Crystal  Symmetry  Case  Method  Remark  B<sub>0</sub> [GPa]
IrRe<sub>3</sub> intermetallic  No. 221  -  PET-OMat-S (machine-learned potential)  -  347
Zr3Co4Ge2Si2  Immm  -  MACE-MPA-0 (machine-learned potential)  -  185
CuGa<sub>2</sub>PS<sub>2</sub>  No. 119  -  DFT (PBEsol)  -  86
Hf5SSe9  P3m1  -  rVV10  -  36
lead strontium calcium sulfide (Pb<sub>2</sub>SrCaS<sub>4</sub>)  No. 10  -  PET-MAD-S 1.6 (machine-learned potential)  -  55
CrCu<sub>3</sub> intermetallic  No. 221  -  PET-OMat-S (machine-learned potential)  not the ground state  107
Tl<sub>4</sub>HClBr<sub>2</sub>  No. 10  -  DFT (PBEsol)  -  20
Lu3Co2Zn  P4/mmm  -  PET-OMat-S (machine-learned potential)  -  74
BaRh3Ge2  P6/mmm  -  PET-OMAD-S (machine-learned potential)  -  133
TiAg6Al  Pmm2  -  EAM (force field)  -  102
palladium platinum nickel silicide (PdPtNi<sub>2</sub>Si<sub>4</sub>)  No. 1  P1-type order, 67% pairs of dissimilar atoms  MACE-MPA-0 (machine-learned potential)  -  166
zirconium vanadium cobalt germanide (ZrV<sub>3</sub>Co<sub>4</sub>Ge<sub>4</sub>)  No. 6  -  MACE-MPA-0 (machine-learned potential)  -  177